{"formula": "PtPd₂Ag₃", "sg": "P3̄m1", "xc": "EAM (force field)", "elastic constant C44 [GPa]": 38.24, "Hill-averaged Poisson ratio": 0.367}
{"formula": "NiAl3", "sg": "Pnma", "case": "Ga substituting for Ni, 1 in 8", "xc": "r2SCAN meta-GGA", "average DOS within approximately ±0.4 eV of the Fermi level [states/eV per atom]": 0.250}